Computed values

c-In2O3, defect pair of an Al-for-In substitution and an Al-for-In substitution, charge +1, spin 1/2, on the In site with 6 O at a mean 2.18 Å and the In site with 6 O at a mean 2.19 Å, about C1 symmetry, nucleus: In with 6 O at 2.13 to 2.25 Å, 3.88 Å from the atom with the most spin | r2SCAN on HSE06 geometries (remark: the isotropic part lacks core polarization) | ¹¹⁵In isotropic hyperfine constant: -59.1 MHz | anisotropic ¹¹⁵In hyperfine interaction constant b (A∥ = a + 2b): 1.84 MHz